Computed values

Q: What does r2SCAN meta-GGA give for Al,Nb co-doped antipolar orthorhombic Pbca HfO2 with 6.25% Al and 6.25% Nb on the cation sites (stress-free, one quasi-random Hf28Al2Nb2O64 cell) (remark: not checked against measurements)?
A: The energy relative to the polar Pca21 phase is 7.2 meV per formula unit.